copper dialuminide (space group No. 140), unsupported 1.1-nm-thick nanosheet with (100) faces, made, 11-layer slab, Al-terminated on both sides, outermost Al–Al interlayer spacing 1.09 Å before relaxation, ordered O adlayer on the top surface at 3.5 atoms/nm², transport along [010] at 300 K / r2SCAN (remark: not checked against measurements; partly reconstructed from the ideal cut) / ballistic Landauer conductance per unit width at μ − EF = -0.2 eV 7.35 G₀/nm / ballistic Landauer conductance per unit width at μ − EF = -0.1 eV 6.77 G₀/nm / ballistic Landauer conductance per unit width at μ − EF = +0.1 eV 7.05 G₀/nm / ballistic Landauer conductance per unit width at μ − EF = +0.2 eV 7.36 G₀/nm
HfSi2 (space group Cmcm), free-standing 0.47 nm thick (110) film, 8 atomic layers, both faces Si-terminated and cut 0.38 Å above the next Si layer, 300 K, current along [001] / PBEsol + non-self-consistent spin-orbit coupling on rescaled r²SCAN geometries (remark: not checked against measurements) / width-normalized ballistic conductance 4.45 G₀/nm / ballistic conductance normalised to cross-sectional area 0.733 ×10¹⁵ S/m² / area-normalized ballistic conductance relative to bulk 1.76 / bulk-normalized conductivity (CRTA, same τ as bulk) 1.35
trimolybdenum silicide (space group No. 223), unsupported 1.16-nm-thick nanosheet with (100) faces, made, 9 atomic layers thick, two Mo/Si-terminated surfaces, T = 300 K, current parallel to the more resistive in-plane <100> axis / PBEsol on rescaled r²SCAN geometries (remark: not checked against measurements) / width-normalized ballistic conductance 10.4 G₀/nm / ballistic conductance normalised to cross-sectional area 0.695 ×10¹⁵ S/m² / area-normalized ballistic conductance relative to bulk 0.858 / bulk-normalized conductivity (CRTA, same τ as bulk) 0.577
niobium arsenide (space group No. 109), unsupported 2.95-nm-thick nanosheet with (001) faces, made, thickness: 20 atomic layers, termination: asymmetric (Nb on top), top-side adsorbate: ordered N at 8.3 atoms/nm², temperature: 300 K, transport axis: in-plane <100> with the lower conductance / r2SCAN (remark: not checked against measurements) / ballistic Landauer conductance per unit width at μ − EF = -0.2 eV 11.7 G₀/nm / ballistic Landauer conductance per unit width at μ − EF = -0.1 eV 10.4 G₀/nm / ballistic Landauer conductance per unit width at μ − EF = +0.1 eV 5.29 G₀/nm / ballistic Landauer conductance per unit width at μ − EF = +0.2 eV 4.74 G₀/nm
Mo (space group Im-3m), free-standing 2.9 nm thick (110) film, 13 atomic layers, with 7.1 F atoms/nm² adsorbed in an ordered layer on the top face, 300 K, current along [001] / PBEsol on rescaled r²SCAN geometries (remark: not checked against measurements) / ballistic Landauer conductance per unit width at μ − EF = -0.2 eV 39.4 G₀/nm / ballistic Landauer conductance per unit width at μ − EF = -0.1 eV 40.1 G₀/nm / ballistic Landauer conductance per unit width at μ − EF = +0.1 eV 41.6 G₀/nm / ballistic Landauer conductance per unit width at μ − EF = +0.2 eV 44.1 G₀/nm
cobalt (space group No. 194), unsupported 1.19-nm-thick nanosheet with (0001) faces, made, slab of 6 atomic layers, ordered H adlayer (9.6 atoms/nm²) on the top surface, 300 K, transport along [11-20] / r²SCAN on rescaled PBEsol geometries (remark: not checked against measurements) / ballistic Landauer conductance per unit width at μ − EF = -0.2 eV 11.8 G₀/nm / ballistic Landauer conductance per unit width at μ − EF = -0.1 eV 11.9 G₀/nm / ballistic Landauer conductance per unit width at μ − EF = +0.1 eV 13.9 G₀/nm / ballistic Landauer conductance per unit width at μ − EF = +0.2 eV 14.3 G₀/nm
AlCu3 (space group No. 59), unsupported 0.84-nm-thick nanosheet with (100) faces, made, 4-layer slab (a shorter than b), T = 300 K, transport along [010] / RPBE on rescaled r²SCAN geometries (remark: not checked against measurements) / ballistic Landauer conductance per unit width at μ − EF = -0.2 eV 10.5 G₀/nm / ballistic Landauer conductance per unit width at μ − EF = -0.1 eV 9.91 G₀/nm / ballistic Landauer conductance per unit width at μ − EF = +0.1 eV 10.0 G₀/nm / ballistic Landauer conductance per unit width at μ − EF = +0.2 eV 10.2 G₀/nm
silver (space group No. 225), unsupported 0.71-nm-thick nanosheet with (111) faces, made, slab of 3 atomic layers, ordered Cl adlayer (6.9 atoms/nm²) on the top surface, 300 K, transport along [1-21] / PBEsol on rescaled r²SCAN geometries (remark: not checked against measurements; the adsorbed atoms are so close that they probably repel and overlap) / width-normalized ballistic conductance 7.53 G₀/nm / ballistic conductance normalised to cross-sectional area 0.831 ×10¹⁵ S/m² / area-normalized ballistic conductance relative to bulk 0.939 / bulk-normalized conductivity (CRTA, same τ as bulk) 0.585 / G_bal/G_bal,clean along the same crystal direction 0.895
TiSi2 (space group Cmcm), free-standing 0.71 nm thick (001) film, 4 atomic layers, 300 K, current along [100] / PBEsol on rescaled r²SCAN geometries (remark: not checked against measurements) / width-normalized ballistic conductance 4.86 G₀/nm / ballistic conductance normalised to cross-sectional area 0.532 ×10¹⁵ S/m² / area-normalized ballistic conductance relative to bulk 1.40 / bulk-normalized conductivity (CRTA, same τ as bulk) 1.19
Al3Ru2 (space group No. 139), unsupported 0.65-nm-thick nanosheet with (110) faces, made, 3-atomic-layer film with current flowing along [1-1-1] at 300 K / r2SCAN (remark: not checked against measurements) / ballistic Landauer conductance per unit width at μ − EF = -0.2 eV 3.62 G₀/nm / ballistic Landauer conductance per unit width at μ − EF = -0.1 eV 4.30 G₀/nm / ballistic Landauer conductance per unit width at μ − EF = +0.1 eV 4.30 G₀/nm / ballistic Landauer conductance per unit width at μ − EF = +0.2 eV 4.10 G₀/nm
Al3Cu2 (space group No. 164), unsupported 0.2-nm-thick nanosheet with (11-20) faces, made, conduction along [0001] at 300 K, thickness of 1 atomic plane / RPBE on rescaled r²SCAN geometries (remark: not checked against measurements) / width-normalized ballistic conductance 3.56 G₀/nm / ballistic conductance normalised to cross-sectional area 1.32 ×10¹⁵ S/m² / area-normalized ballistic conductance relative to bulk 2.15 / bulk-normalized conductivity (CRTA, same τ as bulk) 1.84
platinum dialuminide (space group No. 225), unsupported 3.15-nm-thick nanosheet with (100) faces, made, 21 atomic planes, both outermost planes Al, [011] transport at 300 K / RPBE on rescaled r²SCAN geometries (remark: not checked against measurements) / ballistic Landauer conductance per unit width at μ − EF = -0.2 eV 32.3 G₀/nm / ballistic Landauer conductance per unit width at μ − EF = -0.1 eV 31.6 G₀/nm / ballistic Landauer conductance per unit width at μ − EF = +0.1 eV 30.9 G₀/nm / ballistic Landauer conductance per unit width at μ − EF = +0.2 eV 31.7 G₀/nm
Nb (space group Im-3m), free-standing 0.7 nm thick (110) film, 3 atomic layers, with 6.4 N atoms/nm² adsorbed in an ordered layer on the top face, 300 K, current along [1-1-1] / PBEsol on rescaled r²SCAN geometries (remark: not checked against measurements) / ballistic Landauer conductance per unit width at μ − EF = -0.2 eV 8.79 G₀/nm / ballistic Landauer conductance per unit width at μ − EF = -0.1 eV 9.14 G₀/nm / ballistic Landauer conductance per unit width at μ − EF = +0.1 eV 9.19 G₀/nm / ballistic Landauer conductance per unit width at μ − EF = +0.2 eV 9.85 G₀/nm
ScAl2 (space group No. 227), unsupported 0.65-nm-thick nanosheet with (111) faces, made, 5 atomic planes, Al termination top and bottom, bulk-truncated d12(Al–Sc) = 1.64 Å, 300 K, I ∥ [1-21] / RPBE on rescaled r²SCAN geometries (remark: not checked against measurements; very sensitive to the Fermi level) / ballistic Landauer conductance per unit width at μ − EF = -0.2 eV 5.24 G₀/nm / ballistic Landauer conductance per unit width at μ − EF = -0.1 eV 5.85 G₀/nm / ballistic Landauer conductance per unit width at μ − EF = +0.1 eV 2.54 G₀/nm / ballistic Landauer conductance per unit width at μ − EF = +0.2 eV 2.59 G₀/nm
nickel monoaluminide (space group No. 221), unsupported 5.06-nm-thick nanosheet with (110) faces, made, 25-atomic-layer film with current flowing along [001] at 300 K / r2SCAN (remark: not checked against measurements) / width-normalized ballistic conductance 59.2 G₀/nm / ballistic conductance normalised to cross-sectional area 0.906 ×10¹⁵ S/m² / area-normalized ballistic conductance relative to bulk 0.917 / bulk-normalized conductivity (CRTA, same τ as bulk) 0.809
iridium monosilicide (space group No. 62), unsupported 0.83-nm-thick nanosheet with (101) faces, made, 12 atomic planes, Ir termination top and bottom, bulk-truncated d12(Ir–Si) = 0.21 Å, 300 K, I ∥ [10-1] / RPBE on rescaled r²SCAN geometries (remark: not checked against measurements; functionals differ widely on its moments) / ballistic Landauer conductance per unit width at μ − EF = -0.2 eV 3.62 G₀/nm / ballistic Landauer conductance per unit width at μ − EF = -0.1 eV 3.90 G₀/nm / ballistic Landauer conductance per unit width at μ − EF = +0.1 eV 3.99 G₀/nm / ballistic Landauer conductance per unit width at μ − EF = +0.2 eV 4.01 G₀/nm
tantalum nitride (space group No. 187), unsupported 1.3-nm-thick nanosheet with (0001) faces, made, thickness 9 atomic layers, two Ta-terminated surfaces, plus an ordered top-side Cl adlayer, areal density 6.7 at./nm², T = 300 K, I ∥ [1-100] / RPBE on rescaled r²SCAN geometries (remark: not checked against measurements; a slightly lower magnetic state may exist; the adsorbed atoms are so close that they probably repel and overlap) / ballistic Landauer conductance per unit width at μ − EF = -0.2 eV 7.03 G₀/nm / ballistic Landauer conductance per unit width at μ − EF = -0.1 eV 6.08 G₀/nm / ballistic Landauer conductance per unit width at μ − EF = +0.1 eV 3.76 G₀/nm / ballistic Landauer conductance per unit width at μ − EF = +0.2 eV 3.24 G₀/nm
AuAl2 (space group Fm-3m), free-standing 1.7 nm thick (110) film, 8 atomic layers, 300 K, current along [1-10] / PBEsol on rescaled r²SCAN geometries (remark: not checked against measurements) / ballistic Landauer conductance per unit width at μ − EF = -0.2 eV 15.3 G₀/nm / ballistic Landauer conductance per unit width at μ − EF = -0.1 eV 15.2 G₀/nm / ballistic Landauer conductance per unit width at μ − EF = +0.1 eV 14.9 G₀/nm / ballistic Landauer conductance per unit width at μ − EF = +0.2 eV 14.0 G₀/nm
TaAs (space group I41md), free-standing 0.59 nm thick (001) film, 4 atomic layers, unlike faces with the top one Ta-terminated, with 8.4 N atoms/nm² adsorbed in an ordered layer on the top face, 300 K, current along the less conductive in-plane <100> axis / RPBE on rescaled r²SCAN geometries (remark: not checked against measurements) / width-normalized ballistic conductance 4.47 G₀/nm / ballistic conductance normalised to cross-sectional area 0.585 ×10¹⁵ S/m² / area-normalized ballistic conductance relative to bulk 14.5 / bulk-normalized conductivity (CRTA, same τ as bulk) 7.74 / G_bal/G_bal,clean along the same crystal direction 0.969
Ti (space group P63/mmc), free-standing 2.32 nm thick (0001) film, 10 atomic layers, 300 K, current along [1-100] / PBEsol on rescaled r²SCAN geometries (remark: not checked against measurements; functionals differ widely on its moments) / width-normalized ballistic conductance 23.0 G₀/nm / ballistic conductance normalised to cross-sectional area 0.778 ×10¹⁵ S/m² / area-normalized ballistic conductance relative to bulk 1.23 / bulk-normalized conductivity (CRTA, same τ as bulk) 1.00 / majority-spin fraction of the ballistic conductance 50 %
diplatinum silicide (space group No. 139), unsupported 1.29-nm-thick nanosheet with (001) faces, made, 9 atomic planes, both outermost planes Si, [010] transport at 300 K / r2SCAN (remark: not checked against measurements) / ballistic Landauer conductance per unit width at μ − EF = -0.2 eV 8.65 G₀/nm / ballistic Landauer conductance per unit width at μ − EF = -0.1 eV 8.01 G₀/nm / ballistic Landauer conductance per unit width at μ − EF = +0.1 eV 6.03 G₀/nm / ballistic Landauer conductance per unit width at μ − EF = +0.2 eV 6.09 G₀/nm
osmium monosilicide (space group No. 221), unsupported 2.29-nm-thick nanosheet with (110) faces, made, 11-atomic-layer film with current flowing along [001] at 300 K / PBEsol + non-self-consistent spin-orbit coupling on rescaled r²SCAN geometries (remark: not checked against measurements) / ballistic Landauer conductance per unit width at μ − EF = -0.2 eV 18.4 G₀/nm / ballistic Landauer conductance per unit width at μ − EF = -0.1 eV 17.4 G₀/nm / ballistic Landauer conductance per unit width at μ − EF = +0.1 eV 13.3 G₀/nm / ballistic Landauer conductance per unit width at μ − EF = +0.2 eV 13.1 G₀/nm
IrAl3 (space group No. 194), unsupported 1.49-nm-thick nanosheet with (11-20) faces, made, 7-atomic-layer film with current flowing along [1-100] at 300 K / PBEsol + non-self-consistent spin-orbit coupling on rescaled r²SCAN geometries (remark: not checked against measurements) / ballistic Landauer conductance per unit width at μ − EF = -0.2 eV 5.02 G₀/nm / ballistic Landauer conductance per unit width at μ − EF = -0.1 eV 5.63 G₀/nm / ballistic Landauer conductance per unit width at μ − EF = +0.1 eV 5.71 G₀/nm / ballistic Landauer conductance per unit width at μ − EF = +0.2 eV 5.35 G₀/nm
Ru2Si (space group No. 62), unsupported 0.2-nm-thick nanosheet with (010) faces, made, conduction along [100] at 300 K, thickness of 1 atomic plane / RPBE on rescaled r²SCAN geometries (remark: not checked against measurements) / width-normalized ballistic conductance 3.54 G₀/nm / ballistic conductance normalised to cross-sectional area 1.35 ×10¹⁵ S/m² / area-normalized ballistic conductance relative to bulk 2.71 / bulk-normalized conductivity (CRTA, same τ as bulk) 5.79 / majority-spin fraction of the ballistic conductance 31 %
ZrSi2 (space group Cmcm), free-standing 0.55 nm thick (001) film, 3 atomic layers, 300 K, current along [1-10] / r2SCAN (remark: not checked against measurements) / width-normalized ballistic conductance 3.57 G₀/nm / ballistic conductance normalised to cross-sectional area 0.503 ×10¹⁵ S/m² / area-normalized ballistic conductance relative to bulk 2.22 / bulk-normalized conductivity (CRTA, same τ as bulk) 2.70
Pd2Si (space group P-62m), free-standing 0.55 nm thick (0001) film, 3 atomic layers, both faces Pd/Si-terminated and cut 1.75 Å above the next Pd/Si layer, 300 K, current along [11-20] / RPBE on rescaled r²SCAN geometries (remark: not checked against measurements) / width-normalized ballistic conductance 5.76 G₀/nm / ballistic conductance normalised to cross-sectional area 0.808 ×10¹⁵ S/m² / area-normalized ballistic conductance relative to bulk 2.25 / bulk-normalized conductivity (CRTA, same τ as bulk) 1.47
AlSc (space group No. 221), unsupported 0.68-nm-thick nanosheet with (111) faces, made, 7 atomic planes, both outermost planes Al, [10-1] transport at 300 K / r2SCAN (remark: not checked against measurements) / width-normalized ballistic conductance 3.14 G₀/nm / ballistic conductance normalised to cross-sectional area 0.357 ×10¹⁵ S/m² / area-normalized ballistic conductance relative to bulk 0.924 / bulk-normalized conductivity (CRTA, same τ as bulk) 0.619
Ni2Al3 (space group P-3m1), free-standing 1.8 nm thick (10-10) film, 16 atomic layers, both faces Al-terminated, 300 K, current along [1-210] / r2SCAN (remark: not checked against measurements) / ballistic Landauer conductance per unit width at μ − EF = -0.2 eV 11.9 G₀/nm / ballistic Landauer conductance per unit width at μ − EF = -0.1 eV 10.9 G₀/nm / ballistic Landauer conductance per unit width at μ − EF = +0.1 eV 11.8 G₀/nm / ballistic Landauer conductance per unit width at μ − EF = +0.2 eV 11.4 G₀/nm
platinum (space group No. 225), unsupported 0.68-nm-thick nanosheet with (111) faces, made, slab of 3 atomic layers, ordered H adlayer (7.5 atoms/nm²) on the top surface, 300 K, transport along [1-21] / PBEsol (remark: not checked against measurements) / ballistic Landauer conductance per unit width at μ − EF = -0.2 eV 14.0 G₀/nm / ballistic Landauer conductance per unit width at μ − EF = -0.1 eV 13.9 G₀/nm / ballistic Landauer conductance per unit width at μ − EF = +0.1 eV 13.6 G₀/nm / ballistic Landauer conductance per unit width at μ − EF = +0.2 eV 12.5 G₀/nm
tantalum disilicide (space group No. 180), unsupported 2.4-nm-thick nanosheet with (0001) faces, made, 11-atomic-layer film with current flowing along [11-20] at 300 K / RPBE on rescaled r²SCAN geometries (remark: not checked against measurements) / ballistic Landauer conductance per unit width at μ − EF = -0.2 eV 12.9 G₀/nm / ballistic Landauer conductance per unit width at μ − EF = -0.1 eV 14.1 G₀/nm / ballistic Landauer conductance per unit width at μ − EF = +0.1 eV 12.8 G₀/nm / ballistic Landauer conductance per unit width at μ − EF = +0.2 eV 12.2 G₀/nm
hafnium nitride (space group No. 225), unsupported 1.12-nm-thick nanosheet with (110) faces, made, 7-atomic-layer film with current flowing along [001] at 300 K / r2SCAN (remark: not checked against measurements; magnetic here, unlike the bulk, perhaps spuriously) / ballistic Landauer conductance per unit width at μ − EF = -0.2 eV 9.57 G₀/nm / ballistic Landauer conductance per unit width at μ − EF = -0.1 eV 10.8 G₀/nm / ballistic Landauer conductance per unit width at μ − EF = +0.1 eV 12.3 G₀/nm / ballistic Landauer conductance per unit width at μ − EF = +0.2 eV 12.8 G₀/nm
Ta2N (space group P-3m1), free-standing 0.44 nm thick (10-10) film, 5 atomic layers, both faces Ta-terminated and cut 0.89 Å above the next Ta layer, 300 K, current along [0001] / RPBE on rescaled r²SCAN geometries (remark: not checked against measurements) / ballistic Landauer conductance per unit width at μ − EF = -0.2 eV 5.24 G₀/nm / ballistic Landauer conductance per unit width at μ − EF = -0.1 eV 5.26 G₀/nm / ballistic Landauer conductance per unit width at μ − EF = +0.1 eV 5.76 G₀/nm / ballistic Landauer conductance per unit width at μ − EF = +0.2 eV 4.76 G₀/nm